Simulation summary

[HSE06@PBE] ordered Ge₁.₅Si₁.₅N₄ (space group C2), uniaxial strain ∥ [100]: +0.5%: theoretical band-gap energy = 4.2 eV
[DFT (PBEsol)] La₂RuAlO₆ (space group P4/mmm), 9 GPa: average DOS within approximately ±0.2 eV of the Fermi level = 0.340 states/eV per atom, spin polarisation in the vicinity of the Fermi level = -2.97 %, maximum spin magnetic moment on a single atom = 0.070 μB
[PET-MAD-S 1.6 (machine-learned potential)] Ga₂AsCl (space group Pmn2₁), (001)-plane biaxial strain: -2% (remark: without LO-TO splitting): highest optical phonon frequency at Γ = 301 cm⁻¹
[AM05] Lu6AuCd (space group Pm-3): average DOS within approximately ±0.2 eV of the Fermi level = 1.294 states/eV per atom
[DFT (PBEsol)] Li2ZnGeO4 (space group C2/m): enthalpy of formation = -1.9 eV per atom
[DFT (PBEsol)] ordered ZnSe₀.₅Te₀.₅ (space group P3m1): lowest ω_opt(Γ) (< 0 if imaginary) = 41.26 cm⁻¹
[DFT-LDA] ordered Sr₀.₅Ca₀.₅HfO₃ (space group P4/mmm): enthalpy of formation = -3.7 eV per atom
[BLYP] GeCPb₆ (space group Cm): average DOS within approximately ±0.2 eV of the Fermi level = 0.449 states/eV per atom
[vdW-DF] PdCoO₂ delafossite: average Fermi velocity = 3.645 10⁵ m/s
[vdW-DF-cx] titania (space group P4₂/nmc): ΔE relative to P21/c = 82.33 meV/atom
[PET-OMat-S (machine-learned potential)] FeCoZnSi (space group F4̄3m), 6 GPa: V/N = 12 Å³ per atom
[MACE-MPA-0 (machine-learned potential)] TiNbO₄ (space group R3̄m): lowest ω_opt(Γ) (< 0 if imaginary) = 45.05 cm⁻¹